{"formula": "yttrium rhodium telluride YRhTe", "sg": "F4̄3m, cubic", "xc": "r2SCAN+rVV10", "formation energy [eV per atom]": -1.25}
{"formula": "TiVO₃N", "sg": "P1̄, triclinic", "case": "spin-restricted", "xc": "r2SCAN meta-GGA", "average volume per atom [Å³/atom]": 11.7}